DFT results

Ni2AuIn [P4/mmm] | PBEsol | atomic volume: 14 Å^3/atom
monoclinic Al3Ga2Sb2As3 [Cm] | PBEsol | bulk modulus B: 63 GPa
monoclinic Mg2Hf2AsP3 [Pm], at 6 GPa | PBEsol | electronic density of states near the Fermi level (within about 0.2 eV): 0.184 states/eV per atom
tetragonal PbCdZn6Se8 [P-42m] | LDA | theoretical band gap: 0.2 eV